DFT results

| formula | symmetry | functional | remark | ΔE relative to the P-6 configuration [meV/atom] |
|---|---|---|---|---|
| hexagonal AgAl3NiPtZr3 | P-62c, No. 190 | HISS | doubtful: it includes the strain energy of another functional's geometry | 8.733 |